DFT results

compound & space group & case & method & remark & formation enthalpy [eV] \\
\hline
trigonal Cd1 S2 Te1 Zn2 & P3m1 & Vac$_{Cd}^{×}$ defect, 24 atoms per supercell, pure elements as reference & PET-OMAD-S+D3(BJ) (machine-learned potential) & - & 2.80 \\
Ga6P5As & P2 & neutral Ga vacancy (next to 1 As and 3 P), 24-atom cell, from the pure elements & r²SCAN & - & 4.36 \\
Ca2ZrPd9 & P4/mmm & neutral Pd vacancy (site 3 of 4), 24-atom cell, from the pure elements & TM & doubtful: it includes the strain energy of another functional's geometry & 1.42 \\
orthorhombic Fr1 Rb1 Sb3 & Fmmm & Rb$_{Fr}^{×}$ defect, 30 atoms per supercell, pure elements as reference & PET-MAD-S 1.6 (machine-learned potential) & - & -0.01 \\
tetragonal Cu1 Ga2 Te4 & I$\bar{4}$2m & Vac$_{Cu}^{×}$ defect, 35 atoms per supercell, pure elements as reference & N12 & doubtful: it includes the strain energy of another functional's geometry & 0.36 \\
tetragonal Co1 Rh1 Si2 Sr1 & I$\bar{4}$m2 & Rh$_{Co}^{×}$ defect, 25 atoms per supercell, pure elements as reference & GGA-PBEsol & - & -1.01 \\
HfTa2Nb5N8 & P1 & neutral N vacancy (site 7 of 8), 32-atom cell, from the pure elements & SevenNet-l3i5 (machine-learned potential) & - & 2.01 \\
orthorhombic Cs1 Cu1 La2 Se4 & Cmcm & La$_{i}^{×}$ defect, 32 atoms per supercell, pure elements as reference & HSE06 & doubtful: it includes the strain energy of another functional's geometry & 1.83 \\
monoclinic Ag2 Al6 Ga1 & C2/m & C$_{i}^{×}$ defect, 27 atoms per supercell, pure elements as reference & r²SCAN & - & 1.23 \\
La2Pd4Al3Si & P-4m2 & neutral Pd vacancy (site 1 of 3), 30-atom cell, from the pure elements & r2SCAN+SOC & - & 1.99 \\
trigonal ordered Cd$_{0.25}$Zn$_{0.75}$S$_{0.5}$Te$_{0.5}$ & P3m1 & Vac$_{Cd}^{×}$ defect, 32 atoms per supercell, pure elements as reference & LDA & doubtful & 2.69 \\
tetragonal Al2 Ga1 La5 & I4/mcm & Vac$_{Al}^{×}$ defect, 32 atoms per supercell, pure elements as reference & HSE06 & doubtful: it includes the strain energy of another functional's geometry & 1.68 \\
triclinic As2 Cu1 Mg2 O8 & P$\bar{1}$ & Vac$_{O}^{×}$ defect (site 4 of 4), 26 atoms per supercell, pure elements as reference & SevenNet-l3i5 (machine-learned potential) & - & 2.66 \\
tetragonal Pd1 Pt14 W1 & P4/mmm & W$_{Pt}^{×}$ defect (site 2 of 5), 32 atoms per supercell, pure elements as reference & HSE06 & doubtful: it includes the strain energy of another functional's geometry & -0.31 \\
rhombohedral As1 Ga2 In5 P6 & R3m & As$_{Ga}^{×}$ defect (next to 1 As and 3 P), 42 atoms per supercell, pure elements as reference & TM & doubtful: it includes the strain energy of another functional's geometry & 1.90 \\
beta-cristobalite SiO$_{2}$ & I$\bar{4}$2d & Vac$_{O}^{×}$ defect, O-rich limit, 24-atom supercell & GGA-PBEsol & doubtful & 5.01 \\